DFT results

Calculations on a regular Si-N bond near the interface of Si3N4 on Si(001) (0.5 Å into the Si from interface 1, total charge 0, reaction: Si-N + H2O → Si-OH + H-N) with HISS (remark: one path at one site in one model; not checked against measurements) yield an energy of the transition state relative to the neutral site alone and H2O in the gas of 0.93 eV and an energy of the final state relative to the neutral site alone and H2O in the gas of 0.09 eV. With RPBE, we obtain for a regular Ge-Ge bond near the interface of nitrided GeO2 on Ge(001) (1.1 Å into the Ge from interface 2, total charge 0, reaction: among the atoms of Ge-Ge + H2O, a step that breaks Ge-Ge and O-H and forms Ge-H and Ge-H) (remark: one path at one site in one model; a more direct path may be much lower; not checked against measurements) an energy of the transition state relative to the neutral site alone and H2O in the gas of 2.76 eV.